DFT results

- Re4Al11 (P-1): DFT-LDA DOS within ~0.4 eV of E_F 0.220 states/eV per atom
- MgNi4Zn (F-43m), Ga substituting for Zn, 1 in 4: optB86b-vdW DOS within ~0.4 eV of E_F 0.951 states/eV per atom
- CuO (cupric oxide) (P42/mmc, no. 131), Pd substituting for Cu (Pd_Cu), 25% Pd doping: optB88-vdW DOS within ~0.4 eV of E_F 0.562 states/eV per atom
- HfTaSi2C4 (P3m1, no. 156): vdW-DF3-opt2 DOS within ~0.4 eV of E_F 0.257 states/eV per atom
- PdNi5Se8 (I-4m2, no. 119), neutral Se-on-Ni antisite (Se_Ni) (4-fold site), 28-atom simulation cell: HSE12 DOS within ~0.4 eV of E_F 0.341 states/eV per atom
- Ba3Bi4O12 (Im-3, no. 204): rev-vdW-DF2 DOS within ~0.4 eV of E_F 0.090 states/eV per atom
- Ru3CuAl4 (Pmmm, no. 47), Pb substituting for Al (Pb_Al) (next to 6 Al and 8 Ru), site fraction 1/16: DFT (PBEsol) DOS within ~0.4 eV of E_F 0.309 states/eV per atom
- MgAuSb (I-4m2), neutral Mg vacancy, under -2% of biaxial strain in the (001) plane, 24-atom cell: DFT (PBEsol) DOS within ~0.4 eV of E_F 0.176 states/eV per atom